Calculated properties

Formula; System; Functional; Remark; Result
a 3-layer stack of H-MoTe2 in AbA CaC AcA stacking; sites lettered from the bottom, anions in capitals; LDA; "not checked against measurements; the LDA lacks long-range dispersion"; interlayer binding energy (per interface) 14.60 meV/Å²
AbA/BaB/AbA/BaB-stacked 4-layer MoS2; sites labeled bottom to top, uppercase for anions and lowercase for cations; r2SCAN+rVV10; not checked against measurements; "interlayer binding energy (per interface) 22.28 meV/Å²; electrostatic potential step (vacuum above minus below) 0.0 mV; out-of-plane 2D polarization (positive upward) 0.000 pC/m"
a 5-layer stack of WS2 in AbA CaC AbA CaC AbA stacking; sites lettered from the bottom, anions in capitals; LDA; "not checked against measurements; the LDA lacks long-range dispersion"; interlayer binding energy (per interface) 12.09 meV/Å²
a parallel bilayer of WSe2 sliding from AbA BcB to AbA CaC stacking; at +4% biaxial strain, sites lettered from the bottom, anions in capitals; optB86b-vdW; "not checked against measurements; sensitive to the choice of valence shells"; "interlayer binding energy 24.10 meV/Å²; sliding barrier 18.80 meV per unit cell; sliding barrier per area 1.847 meV/Å²; peak interlayer shear stress 473 MPa"